Relaxed structures from a DFT study of a Ga dangling bond (backed by three N) near the interface of HfO2 on GaN(0001)

They can include metastable forms and reference structures, such as a clean host or a free molecule. Learned potentials proposed many of the starting structures, and made any amorphous part.

A reaction's end (FGa75H4Hf36N75O73, net moment 1 μB), relaxed in r2SCAN:
264
Lattice="11.4785 0 0 -0.4415 11.47 0 0.3635 -0.1144 23.3649" pbc="T T T"
N 6.72 0.417 0.082
N 8.947 2.599 0.073
N 5.778 3.372 0.074
N 2.565 3.973 0.108
N 10.978 4.724 0.14
N 4.892 6.376 0.116
N 1.835 7.022 0.128
N 10.252 7.87 0.1
N 0.998 10.251 0.109
N 0.569 1.585 0.176
N 7 8.633 0.207
N 4.165 9.343 0.212
N 8.01 5.635 0.269
N 9.329 10.923 0.324
N 3.669 0.974 0.364
Ga 4.369 4.564 0.714
Ga 0.558 8.426 0.696
Ga 8.818 9.073 0.717
Ga 8.484 0.843 0.779
Ga 10.732 2.911 0.806
Ga 7.548 3.786 0.773
Ga 1.26 5.263 0.79
Ga 9.836 6.106 0.821
Ga 5.84 10.076 0.838
Ga 2.798 10.592 0.761
Ga 5.393 1.623 0.867
Ga 2.245 2.199 0.889
Ga 6.631 6.856 0.942
Ga 3.55 7.601 0.881
Ga -0.337 11.382 0.981
N 8.468 0.762 2.749
N 7.574 3.816 2.749
N 4.441 4.573 2.714
N 0.512 8.392 2.704
N 8.881 9.135 2.722
N 5.378 1.541 2.8
N 2.267 2.257 2.826
N 10.676 3.004 2.781
N 1.355 5.318 2.757
N 9.776 6.102 2.778
N 6.663 6.855 2.848
N 3.574 7.619 2.812
N 5.824 9.975 2.795
N 2.727 10.666 2.756
N -0.376 11.414 2.88
Ga 6.711 0.273 3.422
Ga 3.607 0.978 3.401
Ga 8.902 2.536 3.402
Ga 5.794 3.336 3.388
Ga 2.693 4.059 3.396
Ga 11.083 4.802 3.406
Ga 8.02 5.588 3.424
Ga 4.884 6.333 3.421
Ga 1.793 7.105 3.396
Ga 10.223 7.895 3.379
Ga 7.13 8.666 3.407
Ga 4.054 9.417 3.398
Ga 0.98 10.138 3.421
Ga 9.307 10.911 3.407
Ga 0.502 1.749 3.455
N 5.801 3.313 5.344
N 6.699 0.242 5.366
N 3.598 0.991 5.354
N 0.495 1.763 5.397
N 8.898 2.531 5.368
N 2.701 4.067 5.358
N 11.088 4.821 5.374
N 8.011 5.596 5.378
N 4.905 6.356 5.369
N 1.807 7.114 5.364
N 10.212 7.888 5.356
N 7.129 8.65 5.368
N 4.042 9.405 5.358
N 0.949 10.158 5.379
N 9.322 10.927 5.367
Ga 8.459 0.743 6.005
Ga 5.368 1.515 5.963
Ga 2.273 2.271 5.977
Ga 10.658 3.045 6.027
Ga 7.571 3.807 5.988
Ga 4.47 4.574 5.985
Ga 1.373 5.333 6.007
Ga 9.777 6.108 6.011
Ga 6.672 6.871 5.998
Ga 3.576 7.63 5.996
Ga 0.489 8.383 6.02
Ga 8.889 9.151 6.022
Ga 5.803 9.924 5.991
Ga 2.718 10.676 5.992
Ga 11.093 11.44 5.991
N 11.534 -0.01 7.947
N 5.378 1.498 7.903
N 2.275 2.275 7.924
N 7.579 3.804 7.939
N 4.481 4.576 7.929
N 5.792 9.917 7.942
N 2.708 10.679 7.94
N 8.461 0.733 7.96
N 10.669 3.054 8.002
N 1.375 5.337 7.977
N 9.771 6.11 7.983
N 6.665 6.876 7.961
N 3.569 7.629 7.961
N 0.475 8.385 7.987
N 8.885 9.161 7.992
Ga 3.612 1.004 8.531
Ga 5.8 3.279 8.526
Ga 2.724 4.052 8.548
Ga 6.684 0.221 8.576
Ga 0.53 1.758 8.595
Ga 8.889 2.516 8.575
Ga 11.091 4.851 8.641
Ga 7.991 5.598 8.578
Ga 4.895 6.357 8.593
Ga 1.812 7.122 8.613
Ga 7.105 8.661 8.614
Ga 4.033 9.413 8.592
Ga 0.935 10.188 8.567
Ga 9.351 10.947 8.622
Ga 10.189 7.884 8.655
N 5.807 3.261 10.45
N 6.695 0.205 10.519
N 3.634 1.01 10.453
N 8.893 2.5 10.541
N 2.76 4.042 10.485
N 7.964 5.593 10.525
N 4.018 9.419 10.547
N 0.925 10.202 10.502
N 0.56 1.771 10.57
N 4.867 6.36 10.561
N 1.784 7.122 10.597
N 7.088 8.677 10.575
N 9.374 10.961 10.596
N 11.099 4.869 10.656
N 10.163 7.893 10.654
Ga 7.539 3.786 11.05
Ga 5.388 1.498 11.144
Ga 2.369 2.271 11.132
Ga 10.671 3.037 11.08
Ga 4.523 4.531 11.129
Ga 0.467 8.459 11.14
Ga 2.7 10.724 11.087
Ga 8.429 0.7 11.161
Ga 1.468 5.281 11.152
Ga 6.651 6.89 11.15
Ga 3.556 7.66 11.196
Ga 8.836 9.199 11.208
Ga 11.581 -0.01 11.265
Ga 9.68 6.105 11.307
Ga 5.752 9.95 11.267
O 5.363 1.287 12.939
O 10.614 2.818 12.932
O 7.511 3.673 12.91
O 4.831 4.24 12.948
O 2.51 11.022 12.87
O 2.515 2.39 13.018
O 2.086 5.268 12.953
O 6.404 6.906 12.988
O 0.633 8.637 13.006
F 8.557 9.563 12.989
O 0.338 0.084 13.131
O 8.28 0.693 13.06
O 9.177 6.138 13.074
O 3.38 7.866 13.079
O 5.631 9.919 13.119
Hf 8.829 2.497 13.916
Hf 1.536 7.043 13.901
H 9.655 8.062 13.908
Hf 0.713 1.931 13.988
Hf 6.501 5.111 14.095
Hf 3.954 0.811 14.169
Hf 5.119 8.024 14.198
Hf 3.387 4.348 14.351
Hf 1.247 10.199 14.36
Hf 6.948 11.012 14.532
O 4.731 6.032 14.628
O 11.437 5.972 14.666
Hf 9.443 6.228 15.039
O 6.758 8.991 15.014
O 8.911 4.14 15.057
O 1.905 0.803 15.152
O 1.514 3.405 15.199
O 3.115 10.438 15.168
O 10.48 1.848 15.361
O 2.427 5.915 15.426
O 5.643 0.356 15.513
O 4.012 2.517 15.451
O 1.456 8.279 15.487
O 7.809 1.743 15.553
O 7.442 6.357 15.6
O 6.047 4.096 15.77
O -0.144 10.165 15.813
O 8.543 10.698 15.857
O 4.284 8.368 16.142
Hf 0.701 4.935 16.319
O 9.693 7.93 16.345
Hf 10.696 0.176 16.672
Hf 6.04 2.208 16.684
Hf 7.807 8.822 16.681
O 9.996 5.257 16.847
Hf 9.35 3.137 16.902
Hf 4.236 10.388 16.855
Hf 2.531 2.2 17.029
Hf 2.974 7.117 17.023
Hf 0.004 8.6 17.212
O 6.252 10.139 17.188
O 4.648 5.842 17.31
O 2.433 4.341 17.359
Hf 6.674 5.461 17.427
O 0.848 1.196 17.54
O 0.729 6.581 17.509
O 7.532 3.456 17.607
O 11.388 3.591 17.595
O 3.567 0.508 17.686
O 6.868 7.497 17.943
O 2.052 8.89 17.886
O 9.797 1.436 18.039
O 4.437 2.82 18.099
O 10.643 10.221 18.206
O 6.126 0.913 18.341
O 8.217 9.559 18.683
Hf 3.829 4.711 18.8
Hf 10.415 5.634 18.85
O 8.44 5.817 18.801
O 4.424 9.864 18.864
O 3.075 6.711 19.085
O 10.484 7.662 19.139
Hf 11.534 2.261 19.182
Hf 6.396 10.566 19.186
O 2.137 2.72 19.318
O 5.87 4.856 19.257
Hf 4.336 1.14 19.61
O 10.079 3.731 19.625
Hf 7.92 7.582 19.73
Hf 2.861 8.941 19.725
Hf 9.654 10.48 19.961
O 11.407 0.572 20.317
O 8.37 0.174 20.439
O 2.345 10.735 20.352
O 6.447 8.922 20.455
O 5.55 2.507 20.687
O 1.349 5.126 20.725
O 5.718 0.065 20.751
O 1.362 7.91 20.855
O 3.897 4.694 20.957
O 9.047 8.743 21.012
O 10.054 5.907 21.068
O 4.008 7.924 21.126
Hf 6.152 4.41 21.164
O 6.897 6.457 21.184
O 2.962 1.494 21.334
O 11.672 2.858 21.285
O 7.934 3.425 21.265
Hf 10.852 7.833 21.3
O 11.172 9.871 21.253
Hf 2.138 3.346 21.428
Hf 2.637 6.437 21.407
Hf 7.097 1.345 21.5
Hf 1.443 -0.044 21.618
Hf 9.99 3.933 21.657
Hf 5.78 8.021 22.067
H 8.272 5.757 22.642
H 3.986 0.964 22.709
H 9.797 10.811 22.677

A reaction's end (FGa75H4Hf36N75O73, net moment 1 μB), relaxed in r2SCAN:
264
Lattice="11.4785 0 0 -0.4415 11.47 0 0.3635 -0.1144 23.3649" pbc="T T T"
N 6.733 0.459 0.043
N 8.937 2.65 0.032
N 5.776 3.46 0.05
N 0.592 1.658 0.12
N 2.573 4.038 0.148
N 10.949 4.771 0.138
N 4.88 6.444 0.119
N 10.269 7.911 0.065
N 0.999 10.305 0.084
N 8.012 5.683 0.246
N 1.856 7.09 0.186
N 7.018 8.674 0.188
N 4.172 9.39 0.189
N 3.663 1.036 0.293
N 9.341 10.974 0.283
Ga 4.371 4.633 0.74
Ga 0.561 8.482 0.708
Ga 8.836 9.12 0.697
Ga 2.803 10.645 0.737
Ga 8.494 0.892 0.765
Ga 5.399 1.684 0.814
Ga 10.714 2.958 0.785
Ga 7.554 3.834 0.768
Ga 1.242 5.321 0.809
Ga 9.828 6.158 0.825
Ga 5.852 10.119 0.83
Ga 2.251 2.252 0.896
Ga 6.64 6.901 0.945
Ga 3.565 7.666 0.925
Ga -0.328 11.45 0.947
N 8.469 0.794 2.728
N 7.574 3.846 2.737
N 4.443 4.61 2.723
N 0.51 8.429 2.704
N 8.886 9.168 2.701
N 2.733 10.703 2.73
N 5.377 1.574 2.754
N 2.269 2.285 2.82
N 10.676 3.031 2.763
N 1.348 5.351 2.766
N 9.772 6.136 2.774
N 6.664 6.886 2.844
N 3.58 7.656 2.838
N 5.827 10.005 2.78
N -0.374 11.454 2.847
Ga 6.709 0.307 3.407
Ga 3.614 1.009 3.395
Ga 8.902 2.565 3.399
Ga 5.795 3.361 3.385
Ga 2.691 4.09 3.403
Ga 11.076 4.828 3.411
Ga 8.018 5.615 3.43
Ga 4.891 6.364 3.441
Ga 1.79 7.137 3.407
Ga 10.222 7.927 3.384
Ga 7.137 8.697 3.405
Ga 4.057 9.456 3.405
Ga 0.98 10.177 3.411
Ga 9.313 10.942 3.393
Ga 0.5 1.78 3.454
N 3.6 1.002 5.348
N 5.799 3.321 5.341
N 6.697 0.254 5.354
N 0.493 1.774 5.395
N 8.895 2.542 5.364
N 2.699 4.074 5.362
N 11.085 4.83 5.375
N 8.008 5.604 5.381
N 4.908 6.363 5.383
N 1.806 7.122 5.371
N 10.21 7.898 5.356
N 7.129 8.659 5.365
N 4.042 9.419 5.36
N 0.947 10.173 5.368
N 9.323 10.937 5.352
Ga 11.531 -0.021 5.993
Ga 8.46 0.75 5.999
Ga 5.368 1.524 5.968
Ga 2.271 2.279 5.986
Ga 10.654 3.055 6.035
Ga 7.567 3.815 5.997
Ga 4.467 4.579 5.996
Ga 1.37 5.337 6.019
Ga 9.776 6.115 6.018
Ga 6.675 6.878 6.014
Ga 3.576 7.636 6.001
Ga 0.486 8.393 6.02
Ga 8.888 9.162 6.023
Ga 5.805 9.933 5.99
Ga 2.714 10.686 5.99
N 5.373 1.492 7.913
N 2.269 2.259 7.939
N 4.471 4.561 7.942
N 5.792 9.905 7.944
N 2.702 10.665 7.94
N 11.526 -0.02 7.953
N 8.46 0.721 7.957
N 10.661 3.046 8.012
N 7.568 3.795 7.954
N 1.373 5.317 7.992
N 9.769 6.097 7.99
N 6.663 6.861 7.982
N 3.57 7.612 7.966
N 0.47 8.374 7.989
N 8.88 9.153 7.996
Ga 3.608 0.983 8.533
Ga 5.788 3.274 8.547
Ga 6.686 0.21 8.566
Ga 0.517 1.747 8.602
Ga 8.882 2.502 8.578
Ga 2.72 4.033 8.578
Ga 7.998 5.585 8.598
Ga 4.889 6.335 8.611
Ga 1.808 7.105 8.613
Ga 7.106 8.647 8.624
Ga 4.03 9.395 8.581
Ga 0.926 10.174 8.566
Ga 9.344 10.933 8.633
Ga 11.088 4.842 8.667
Ga 10.181 7.869 8.658
N 6.695 0.174 10.515
N 3.634 0.956 10.463
N 8.878 2.464 10.549
N 5.787 3.241 10.482
N 2.758 3.984 10.53
N 4.017 9.382 10.54
N 0.914 10.169 10.51
N 0.538 1.74 10.593
N 7.977 5.563 10.555
N 4.859 6.316 10.587
N 1.783 7.087 10.599
N 7.088 8.643 10.599
N 9.363 10.928 10.623
N 11.096 4.846 10.702
N 10.152 7.859 10.658
Ga 5.391 1.464 11.124
Ga 2.354 2.204 11.131
Ga 10.646 3.016 11.086
Ga 7.532 3.756 11.051
Ga 0.455 8.411 11.119
Ga 2.691 10.669 11.079
Ga 8.421 0.67 11.173
Ga 4.505 4.5 11.216
Ga 1.479 5.246 11.194
Ga 6.649 6.846 11.151
Ga 3.548 7.625 11.19
Ga 8.841 9.159 11.239
Ga 5.746 9.917 11.232
Ga 11.572 -0.043 11.27
Ga 9.68 6.088 11.366
O 5.416 1.211 12.936
O 7.498 3.616 12.912
O 2.541 10.854 12.897
O 2.505 2.071 13.026
O 10.53 2.784 12.953
O 2.229 5.28 12.954
O 6.4 6.794 12.994
O 0.589 8.573 12.997
F 8.65 9.452 13.044
O 8.241 0.622 13.1
O 4.843 4.194 13.053
O 3.361 7.858 13.081
O 5.621 9.891 13.104
O 0.363 0.052 13.161
O 9.164 6.195 13.157
Hf 1.525 6.964 13.861
Hf 0.64 1.962 13.973
Hf 8.767 2.41 13.961
Hf 3.933 0.796 14.059
Hf 6.569 5.05 14.131
Hf 5.099 7.944 14.164
Hf 1.156 10.098 14.297
Hf 6.828 10.897 14.501
Hf 3.514 4.373 14.57
O 11.433 5.897 14.668
O 4.796 6.042 14.718
O 1.525 3.56 14.861
O 6.742 8.869 14.964
O 8.696 4.129 15.082
Hf 9.462 6.074 15.07
H 9.298 10.171 15.092
O 10.374 1.844 15.348
O 2.861 10.635 15.298
O 2.431 5.983 15.422
O 5.597 0.3 15.463
O 3.924 2.372 15.485
O 1.382 8.271 15.464
O 1.443 0.968 15.551
O 7.771 1.701 15.652
O 7.451 6.36 15.719
O 11.201 10.127 15.727
O 8.595 10.513 15.671
O 5.876 4.048 15.784
O 4.202 8.412 16.056
Hf 0.768 4.802 16.274
O 9.685 7.804 16.32
Hf 5.983 2.144 16.714
Hf 7.723 8.603 16.668
Hf 11.277 0.375 16.774
Hf 4.209 10.379 16.803
Hf 9.294 2.973 16.937
O 10.167 4.927 16.853
Hf 2.951 7.127 17.032
Hf 2.51 2.17 17.107
O 2.64 4.269 17.085
O 6.322 10.143 17.052
Hf -0.004 8.57 17.157
O 0.323 3.079 17.258
O 4.607 5.887 17.354
Hf 6.589 5.441 17.463
O 0.699 6.484 17.469
O 7.478 3.425 17.608
O 3.66 0.474 17.719
O 2.031 8.869 17.882
O 9.957 1.377 18.042
O 6.714 7.495 18.029
O 1.185 0.941 18.123
O 10.745 10.242 18.144
O 4.36 2.74 18.212
O 6.2 0.885 18.342
O 8.445 5.926 18.621
O 8.261 9.47 18.603
Hf 3.756 4.677 18.837
Hf 10.389 5.778 18.753
O 4.481 9.815 18.791
O 2.973 6.645 19.093
O 10.648 7.759 19.089
Hf 6.463 10.512 19.095
Hf 11.614 2.332 19.258
O 5.806 4.794 19.277
O 1.998 3.327 19.38
O 10.191 3.834 19.409
Hf 4.395 1.01 19.652
Hf 2.885 8.94 19.714
Hf 7.895 7.58 19.787
Hf 9.725 10.474 19.869
O 8.416 0.131 20.336
O 11.354 0.636 20.413
O 2.503 10.751 20.412
O 6.505 8.945 20.471
O 5.81 -0.019 20.725
O 5.58 2.429 20.746
O 9.964 5.988 20.922
O 1.457 7.992 20.915
O 3.857 4.714 20.996
O 4.078 7.948 21.048
O 9.118 8.748 20.954
O 2.844 1.603 21.099
O 1.239 5.303 21.128
O 11.253 9.875 21.141
O 7.976 3.443 21.179
Hf 6.14 4.351 21.197
O 6.877 6.434 21.181
O 11.593 2.938 21.282
Hf 10.935 7.846 21.277
Hf 7.177 1.286 21.442
Hf 2.075 3.465 21.52
Hf 2.706 6.496 21.517
Hf 1.47 -0.025 21.58
Hf 9.977 4.027 21.6
Hf 5.784 8.057 22.089
H 3.992 1.028 22.643
H 8.248 5.813 22.624
H 9.786 10.881 22.634

A reaction's end (FGa75H4Hf36N75O73, net moment 1 μB), relaxed in r2SCAN under constraints:
264
Lattice="11.4785 0 0 -0.4415 11.47 0 0.3635 -0.1144 23.3649" pbc="T T T"
N 6.734 0.455 0.048
N 8.93 2.642 0.026
N 5.773 3.459 0.047
N 0.59 1.654 0.113
N 2.568 4.035 0.149
N 10.945 4.767 0.131
N 4.877 6.438 0.128
N 10.272 7.904 0.065
N 0.996 10.303 0.086
N 8.01 5.677 0.246
N 1.856 7.085 0.188
N 7.017 8.667 0.193
N 4.171 9.386 0.19
N 3.66 1.035 0.283
N 9.339 10.97 0.277
Ga 4.366 4.629 0.739
Ga 0.561 8.479 0.704
Ga 8.837 9.115 0.687
Ga 2.802 10.643 0.729
Ga 8.493 0.887 0.767
Ga 5.395 1.681 0.807
Ga 10.709 2.954 0.774
Ga 7.553 3.83 0.764
Ga 1.237 5.319 0.806
Ga 9.826 6.154 0.821
Ga 5.851 10.116 0.827
Ga 2.248 2.249 0.891
Ga 6.641 6.894 0.949
Ga 3.559 7.664 0.926
Ga -0.333 11.446 0.942
N 8.464 0.793 2.727
N 5.371 1.574 2.747
N 7.567 3.844 2.73
N 4.437 4.607 2.719
N 0.506 8.43 2.698
N 8.881 9.169 2.693
N 2.729 10.705 2.72
N 0.061 -0.015 2.84
N 2.264 2.284 2.813
N 10.669 3.03 2.752
N 1.342 5.35 2.76
N 9.766 6.135 2.768
N 6.659 6.886 2.844
N 3.574 7.657 2.836
N 5.823 10.006 2.777
Ga 6.702 0.309 3.4
Ga 3.609 1.01 3.39
Ga 0.494 1.781 3.443
Ga 8.895 2.566 3.392
Ga 5.789 3.36 3.379
Ga 2.684 4.089 3.395
Ga 11.07 4.827 3.4
Ga 8.012 5.612 3.422
Ga 4.884 6.362 3.432
Ga 1.784 7.136 3.399
Ga 10.216 7.928 3.371
Ga 7.132 8.698 3.398
Ga 4.051 9.459 3.395
Ga 0.976 10.18 3.397
Ga 9.307 10.941 3.386
N 6.686 0.262 5.347
N 3.592 1.007 5.342
N 5.789 3.324 5.333
N 10.199 7.903 5.341
N 4.032 9.424 5.347
N 9.315 10.942 5.347
N 0.486 1.779 5.382
N 8.883 2.548 5.355
N 2.69 4.076 5.352
N 11.075 4.831 5.362
N 7.995 5.603 5.371
N 4.898 6.362 5.37
N 1.797 7.125 5.36
N 7.12 8.662 5.36
N 0.94 10.181 5.352
Ga 11.527 -0.015 5.978
Ga 8.449 0.757 5.985
Ga 5.357 1.532 5.965
Ga 2.262 2.283 5.978
Ga 10.644 3.056 6.018
Ga 7.552 3.817 5.994
Ga 4.456 4.58 5.988
Ga 1.361 5.339 6.005
Ga 9.763 6.118 5.992
Ga 6.662 6.877 5.999
Ga 3.571 7.639 5.983
Ga 0.479 8.403 5.994
Ga 8.88 9.167 6.01
Ga 5.792 9.94 5.973
Ga 2.706 10.691 5.979
N 11.521 -0.009 7.939
N 8.447 0.734 7.944
N 5.361 1.506 7.912
N 2.258 2.265 7.93
N 4.457 4.566 7.93
N 3.568 7.618 7.941
N 5.775 9.916 7.926
N 2.689 10.67 7.928
N 10.647 3.047 7.988
N 7.547 3.803 7.954
N 1.358 5.322 7.976
N 9.747 6.104 7.957
N 6.643 6.86 7.967
N 0.459 8.393 7.955
N 8.871 9.161 7.995
Ga 3.595 0.987 8.525
Ga 6.673 0.22 8.551
Ga 0.506 1.758 8.594
Ga 8.87 2.517 8.566
Ga 5.764 3.288 8.563
Ga 2.712 4.038 8.574
Ga 11.059 4.845 8.626
Ga 7.982 5.593 8.586
Ga 4.869 6.332 8.609
Ga 1.799 7.125 8.565
Ga 10.189 7.863 8.615
Ga 7.079 8.648 8.576
Ga 4.014 9.399 8.566
Ga 0.916 10.185 8.561
Ga 9.339 10.958 8.599
N 6.687 0.181 10.496
N 3.621 0.958 10.452
N 8.866 2.486 10.533
N 5.749 3.264 10.508
N 2.735 3.998 10.522
N 7.955 5.577 10.544
N 1.769 7.125 10.515
N 4.004 9.381 10.524
N 0.902 10.186 10.507
N 0.522 1.751 10.582
N 11.03 4.856 10.627
N 4.837 6.308 10.588
N 10.161 7.851 10.638
N 7.069 8.644 10.564
N 9.358 10.95 10.613
Ga 7.509 3.767 11.041
Ga 8.839 9.16 11.013
Ga 5.375 1.469 11.111
Ga 2.343 2.216 11.122
Ga 10.639 3.033 11.078
Ga 1.398 5.284 11.071
Ga 6.621 6.848 11.131
Ga 0.465 8.423 11.117
Ga 2.684 10.674 11.08
Ga 8.407 0.701 11.151
Ga 3.523 7.619 11.163
Ga 5.73 9.923 11.199
Ga 11.574 -0.026 11.289
Ga 4.454 4.506 11.297
Ga 9.651 6.088 11.363
O 1.842 5.336 12.822
O 5.43 1.199 12.915
O 7.5 3.66 12.901
O 2.587 10.786 12.908
O 2.516 1.96 12.995
O 10.575 2.829 12.953
O 6.415 6.823 12.976
O 0.611 8.556 12.999
O 8.234 0.747 13.053
O 3.374 7.781 13.063
O 5.628 9.853 13.068
O 0.384 0.063 13.171
O 4.75 4.268 13.16
O 9.169 6.209 13.175
F 8.42 9.748 13.299
Hf 1.556 6.938 13.86
Hf 0.709 2.003 13.974
Hf 8.805 2.467 13.955
Hf 3.97 0.765 14.053
Hf 6.674 5.127 14.129
Hf 5.095 7.98 14.166
Hf 1.169 10.093 14.312
Hf 6.963 10.813 14.364
O 11.458 5.898 14.735
O 4.958 6.119 14.815
O 1.699 3.543 14.863
Hf 3.815 4.387 14.976
O 6.707 8.855 15.025
O 8.657 4.187 15.07
Hf 9.51 6.093 15.102
O 10.394 1.893 15.344
H 9.327 10.166 15.264
O 2.882 10.639 15.313
O 2.513 5.979 15.413
O 5.693 0.237 15.454
O 1.372 8.28 15.515
O 1.45 0.96 15.557
O 4.02 2.274 15.57
O 7.828 1.771 15.678
O 11.184 10.138 15.721
O 5.836 4.035 15.758
O 7.496 6.367 15.766
O 8.585 10.512 15.79
O 4.175 8.419 16.075
Hf 0.824 4.757 16.248
O 9.701 7.803 16.348
Hf 6.019 2.073 16.713
Hf 7.708 8.581 16.719
Hf 11.27 0.39 16.769
O 10.204 4.888 16.84
Hf 4.261 10.376 16.809
Hf 9.264 2.971 16.936
Hf 2.521 2.107 17.125
O 2.71 4.208 17.064
Hf 2.918 7.149 17.06
Hf 0.001 8.583 17.162
O 6.322 10.062 17.157
O 0.395 3.047 17.25
O 4.577 5.823 17.32
Hf 6.588 5.444 17.485
O 0.748 6.433 17.468
O 7.453 3.442 17.611
O 3.663 0.429 17.746
O 2.002 8.856 17.937
O 9.96 1.406 18.041
O 1.183 0.909 18.142
O 6.693 7.456 18.084
O 10.729 10.25 18.138
O 6.211 0.848 18.334
O 4.36 2.7 18.263
O 8.481 5.928 18.597
O 8.279 9.414 18.648
Hf 10.429 5.769 18.731
O 4.474 9.826 18.828
Hf 3.757 4.649 18.854
O 3.001 6.631 19.104
O 10.701 7.745 19.091
Hf 6.475 10.47 19.146
Hf 11.619 2.325 19.256
O 5.799 4.8 19.289
O 1.987 3.353 19.384
O 10.208 3.839 19.404
Hf 4.406 0.981 19.662
Hf 2.892 8.948 19.743
Hf 7.922 7.535 19.822
Hf 9.738 10.449 19.878
O 8.435 0.115 20.346
O 11.351 0.629 20.417
O 6.525 8.909 20.499
O 2.52 10.755 20.45
O 5.832 -0.031 20.749
O 5.601 2.411 20.752
O 9.946 5.993 20.907
O 1.477 7.989 20.938
O 3.857 4.695 21.01
O 9.14 8.725 20.974
O 2.837 1.611 21.086
O 1.229 5.31 21.133
O 4.087 7.936 21.059
O 11.272 9.862 21.137
O 7.985 3.44 21.175
Hf 6.141 4.331 21.209
O 6.885 6.403 21.206
O 11.587 2.931 21.281
Hf 10.956 7.827 21.278
Hf 7.199 1.278 21.45
Hf 2.065 3.462 21.524
Hf 2.716 6.484 21.521
Hf 1.464 -0.021 21.585
Hf 9.979 4.033 21.588
Hf 5.783 8.037 22.107
H 3.99 1.029 22.633
H 8.238 5.806 22.625
H 9.779 10.886 22.627
